Computed values

Bi3SbTe4Se2, two-dimensional (2D) nanosheet / SevenNet-l3i5 (machine-learned potential) / mixing energy relative to isostructural Bi3SbTe6 and Bi3SbSe6 sheets 13.35 meV per atom
Bi3SbTeSe5, two-dimensional (2D) nanosheet / SevenNet-l3i5 (machine-learned potential) / mixing energy relative to isostructural Bi3SbTe6 and Bi3SbSe6 sheets 16.18 meV per atom
Bi3SbTe3Se3, two-dimensional (2D) nanosheet / GGA-PBEsol / mixing energy relative to isostructural Bi3SbTe6 and Bi3SbSe6 sheets 12.11 meV per atom